Computed values

1. dissociation C₄H₄O₄ ⇌ C₄H₃O₄⁻ + H⁺ in water, ligand, in any protonation state: maleate: LC-ωPBE-D3(BJ)/SMD//B3LYP-D4 with no outer waters and a literature proton hydration energy (remark: the same calculation in ωB97M-V/SMD missed its lab check; the method's mean absolute error on like measurements is 3.8 log units) negative base-10 logarithm of the acid dissociation constant at 25 °C 5.1
2. third intermediate in the aqueous cleavage of the Zr-O bond of Zr(OH)3-OZr(OH)3 (a cluster model of ZrO2) by H2O2 (keeping its O-O bond), 3 further explicit waters, etchant at 1 mol/L, a path on which the metal first binds the new group; at this point: with the bond whole and a new group other than water on the metal: ωB97M-V/SMD//B3LYP-D4 Wiberg bond order between the central Zr and the leaving O 0.47, intrinsic atomic orbital partial charge on the central zirconium atom 1.73 e, q_IAO(leaving O) -0.83 e
3. the gas-phase dissociative electron attachment e⁻ + SeBr2 → SeBr + Br⁻: PBE0-D3(BJ)//ωB97X-D3(BJ) (remark: not checked against measurements) thermochemical threshold E_th(0 K) -1.21 eV
4. individual W adatom at the Pt(111) B-step with triangular microfacets: transition-state theory on r2SCAN+rVV10 with PBEsol's prefactor (remark: this method missed its lab check on barriers; the adatom is metastable, as it's lower once it enters or rearranges the surface; the slab's magnetism may be an artefact; the prefactor is assumed, and may be tenfold off; only a scale, as the barrier is under 3 kT) exchange rate per path for step descent at 400 °C 2.1e+11 s⁻¹
5. Al-doped rutile TiO₂ with 2 Al replacing Ti and 1 O vacancy per 16 formula units, energetically preferred among sampled configurations, (110) thin film coherent with RuO₂, Cm structure: HSE06 on r2SCAN+rVV10 geometries (remark: not checked against measurements; the rutile cell can't hold a distortion that may lower it; for one orientation of the dopants) calculated E_g 3.7 eV
6. Ga₂O₃ in the amorphous phase, O atom (bonded to 3 Ga; 3.56 Å from the defect) at interstitial H (charge +1; as a hydroxyl; nearest metals Ga at 2.3 Å, Ga at 2.3 Å, Ga at 2.8 Å, Ga at 2.8 Å and Ga at 3.2 Å): DFT-r2SCAN (remark: such values missed their lab check; a learned potential made the glass) ¹⁷O QCC (C_Q) 5.19 MHz, η_Q 0.15
7. AlN(0001), with three F for every four top Al atoms, Cl atom (bonded to Al of the surface) of reacted AlCl3 (split into AlCl2 (on Al and F) and Cl (on Al)), coverage 1.00 per nm²: PBEsol ΔSCF on r2SCAN+rVV10 geometries (remark: its lab check passed, but had no case like this; the slab has an unscreened polarization field; the slab's own field lowers the top's lines by roughly 0.55 eV against the substrate's; other products may be lower) Cl 2p3/2 core-electron binding energy (CEBE) from the adsorbate-free substrate's vacuum level on a scale anchored to one measured line 204.58 eV
8. InGaZnO₄ in the amorphous phase, In atom (neighbours O at 2.07, 2.16, 2.18, 2.20 and 2.52 Å; H at 1.86 Å; nearest metal Ga at 3.01 Å; 1.86 Å from the defect) at an O vacancy holding one H (charge -1; as H on metal; the missing O was bonded to 3 In; nearest metals In at 1.9 Å, In at 2.0 Å, In at 2.2 Å, Zn at 3.0 Å and In at 3.1 Å): LAK on r2SCAN geometries (remark: such values missed their lab check, which had only other elements; a learned potential made the glass; it may ionize in a larger cell; metals trap two of the electrons, and in HSE06 such forms are almost never as stable as charge +1; the sign means little, as η is near 1) nuclear quadrupole interaction constant C_Q(¹¹⁵In) -269 MHz, η_Q 0.96
9. interstitial H in the subsurface of Si-terminated tetragonal MoSi₂(112), areal hydrogen concentration 1.2 nm⁻², lowest-energy configuration with the atom 2.15–4.3 Å below the surface: rev-vdW-DF2 maximum host-atom displacement 0.23 Å, host strain energy E_strain 0.35 eV
10. a-Si:H with C_H = 10 at.% (simulation cell: H₁₂Si₁₀₈), reaction Si-H + H2 → Si-H + H2 of one molecule with one Si-H bond, at one 1.49 Å bond picked as typical, with the attacked Si bonded to 1 H and 3 Si, and the leaving H to 1 Si: r2SCAN+rVV10 (remark: barely checked against measurements; a learned potential made the glass; other bonds change too; some cells of the glass have a lower form; probably about 0.2 eV too low, to judge by coupled cluster on molecules) E(TS) − E(free molecule) − E(empty glass) 2.50 eV
11. non-defect Hf-O bond near the interface of a-InGa₃Zn₂O₈ covered by a-HfO₂, 3.0 Å into the amorphous HfO2 from interface 1, total charge 0, reaction: Hf-O + H2O → Hf-OH + H-O: r2SCAN+rVV10 + transition-state theory with a kT/h prefactor (remark: one path at one site in one model; a route with other bond changes is lower; may include a change elsewhere in the stack; the products have a lower arrangement; not checked against measurements) log10(k_rev/s⁻¹) with zero-point energy correction at 125 °C 2.7, log10(k_rev/s⁻¹) with zero-point energy correction at 400 °C 7.1
12. gaseous MnS, name: manganese monosulfide: binary-encounter-Bethe (BEB) theory on Hartree-Fock orbitals with an ωB97M-V threshold (remark: not checked against measurements; its ionization threshold is unsure; Hartree-Fock's electronic state may differ from DFT's) total electron-impact ionization cross section at 70 eV 8.20 Å², total electron-impact ionization cross section at 100 eV 7.60 Å², total electron-impact ionization cross section at 200 eV 5.80 Å², total electron-impact ionization cross section at 500 eV 3.39 Å², total electron-impact ionization cross section at 1000 eV 2.07 Å²
13. NH3 adsorbed on bare diamond(100), with symmetric dimers (2×1), coverage 0.99 per nm², intact: r2SCAN+rVV10 in VASP (remark: this method missed its lab check) adsorption energy E_ads (negative = exothermic) -1.04 eV
14. H₂O(ads) on IrSi(011) (b < a < c setting) with outermost Si layer: r2SCAN+rVV10//rev-vdW-DF2 (remark: the same calculation in rev-vdW-DF2 missed its lab check on binding energies) harmonic Gibbs free energy of adsorption at 10 Pa and 200 °C 0.21 eV, harmonic Gibbs free energy of adsorption at 10 Pa and 300 °C 0.43 eV, harmonic Gibbs free energy of adsorption at 10 Pa and 400 °C 0.64 eV
15. surface reaction TiI₄* + H* → TiI₃* + HI* on the Al-terminated Al₃Ti(110) surface: harmonic transition-state theory on RPBE//rev-vdW-DF2 (remark: probably too high; only an estimate, as no saddle converged) log10 of the forward rate coefficient in s⁻¹ per surface site at 200 °C, for unit coverages of the reactants -0.4, log10 of the forward rate coefficient in s⁻¹ per surface site at 300 °C, for unit coverages of the reactants 2.4, log10 of the forward rate coefficient in s⁻¹ per surface site at 400 °C, for unit coverages of the reactants 4.3, log10(k_rev/s⁻¹) at 300 °C, per site at unit coverages 10.0
16. gaseous Si(NsBu2), name: (di-sec-butylamido)silicon: ωB97M-V//ωB97X-D3(BJ) (remark: not checked against measurements; a ground state's spin is unsure) adiabatic electron affinity 0.14 eV, VDE of the anion 0.25 eV
17. bare RuAl(110) surface, surface Ru atom (bonded to 6 Al and 4 Ru, and to 2 C and Co of the adsorbate; 0.1 Å above the adsorbate-free surface's top heavy atom) beside reacted dicobalt hexacarbonyl tert-butylacetylene (split into C10H9Co2O4 (on Al and Ru), 2 × CO (on Ru) and H (on Ru)), adsorbed at a surface density of 1.00 × 10¹⁴ per cm²: RPBE ΔSCF on r2SCAN+rVV10 geometries (remark: its lab check passed, but had no case like this; its calibration, in a metal, may not carry over; other products may be lower) Ru 3d5/2 core-electron binding energy (CEBE) from E_F on a scale anchored to one measured line 279.39 eV
18. Mo(NMe2)4 adsorbed on β-Si3N4(0001) with 6.0 F and 6.0 NH per nm², coverage 0.67 per nm², intact: r2SCAN+rVV10 net charge of the adsorbed species by Bader partitioning 0.05 e, adsorbate-induced shift of the vacuum level -0.13 eV
19. decomposition of surface-bound CH₃CH₂CH₂C to surface-bound CH₂CH₂CH₂C and hydrogen adatom on Ir(211): harmonic transition-state theory on r2SCAN+rVV10//rev-vdW-DF2 (remark: the same calculation in rev-vdW-DF2 missed its lab check on barriers) decadic logarithm of the forward rate coefficient in s⁻¹ at 200 °C 10.9, decadic logarithm of the forward rate coefficient in s⁻¹ at 300 °C 11.1, decadic logarithm of the forward rate coefficient in s⁻¹ at 400 °C 11.3, log10(k_rev/s⁻¹) at 300 °C, per site at unit coverages 3.5
20. tantalum disilicide [P6₂22], substitutional titanium on the silicon site (Ti_{Si}): LAK + defect scattering theory (remark: not checked against measurements) Δρ_0,avg/c in the dilute limit 40.6 μΩ cm per at.%
21. MFM capacitor of tetragonal (P4mm) BaTiO₃ (001) with its Ni-terminated NiAl(001) top and bottom electrodes shorted, 16 cation planes thick, ending in TiO2 below and BaO above, CsCl-type NiAl strained to fit the film, abrupt single-domain model, polarized toward the top interface, reached by spontaneous reversal from the opposite polarity, at the interface that the polarization points toward: r2SCAN+rVV10 (remark: not checked against measurements) N_contacts/A for Ba(film)–Ni(electrode) 31.8 per nm², minimum Ba(film)–Ni(electrode) interatomic distance d_min 2.85 Å, mean contact distance between the film's barium and the electrode's nickel atoms 3.68 Å
22. gaseous TiCl2(NMe2)2, name: dichlorobis(dimethylamido)titanium: ωB97X-D3(BJ) charge on the Ti atom from Hirshfeld population analysis (HPA) 0.45 e, algebraically smallest Hirshfeld charge of an individual chlorine atom -0.23 e, most positive stockholder (Hirshfeld) charge of any Cl atom -0.21 e, Hirshfeld charge per dimethylamido ligand 0.01 e
23. elementary step NiCl₂* → NiCl* + Cl* at the Ni/Si-terminated (111) surface of NiSi: harmonic transition-state theory on rev-vdW-DF2 (remark: this method missed its lab check on barriers; it probably has a faster way to split) decadic logarithm of the forward rate coefficient in s⁻¹ at 200 °C 10.4, decadic logarithm of the forward rate coefficient in s⁻¹ at 300 °C 10.8, decadic logarithm of the forward rate coefficient in s⁻¹ at 400 °C 11.1, log10(k_rev/s⁻¹) at 300 °C, per site at unit coverages 4.3, log10 γ at 300 °C, γ = reaction probability per gas-surface collision 0.0
24. gas-phase reaction Y(NEtMe)3 → YH(NEtMe)2 + MeN=CHMe: PBE0-D3(BJ) (remark: not checked against measurements) reaction enthalpy change, ΔH_rxn (298 K) 180.5 kJ mol⁻¹, reaction entropy at 298 K and 1 bar 195 J/(mol K)